Q: What does rev-vdW-DF2 give for cyclo-[C(CH₂CH₃)CH₂CH₂CH₂CH] on Si-terminated NiSi₂(111)?
A: The shortest C–Si bond length between adsorbate and surface is 1.96 Å and the largest C-C bond length inside the adsorbate is 1.61 Å.

Task: estimate the optB88-vdW//rev-vdW-DF2 result for C5H5 adsorbed on Pt(111) (A = 1.69 nm²) (remark: not checked against measurements).
Answer: average formation energy per adsorbate at a coverage of 0.6 nm⁻², relative to gas-phase CH₄ and H₂ 3.98 eV, average formation energy per adsorbate at a coverage of 1.2 nm⁻², relative to gas-phase CH₄ and H₂ 4.09 eV, average formation energy per adsorbate at a coverage of 1.8 nm⁻², relative to gas-phase CH₄ and H₂ 4.21 eV, average formation energy per adsorbate at a coverage of 2.4 nm⁻², relative to gas-phase CH₄ and H₂ 4.33 eV, average formation energy per adsorbate at a coverage of 3.0 nm⁻², relative to gas-phase CH₄ and H₂ 4.68 eV and average formation energy per adsorbate at a coverage of 4.1 nm⁻², relative to gas-phase CH₄ and H₂ 5.15 eV

Task: estimate the rev-vdW-DF2 result for cyclic CH(SiI₂)CHCHCHCH adsorbed on the Si-terminated TiSi(210) surface (lattice parameters b < c < a) (remark: some starts fell apart, so it may be short-lived).
Answer: Si–C bond length in the adsorbate 1.94 Å and largest C-C bond length inside the adsorbate 1.55 Å

Task: estimate the scalar-relativistic CCSD(T) result for an isolated pair of neutral N and Os atoms (lowest electronic state found, head-on collision, by centre-of-mass energy) (remark: not checked against measurements; lacks spin-orbit coupling, which matters here).
Answer: internuclear separation at closest approach for E = 1 eV 1.290 Å, internuclear separation at closest approach for E = 3 eV 1.257 Å, internuclear separation at closest approach for E = 10 eV 1.172 Å, internuclear separation at closest approach for E = 30 eV 1.038 Å and internuclear separation at closest approach for E = 100 eV 0.848 Å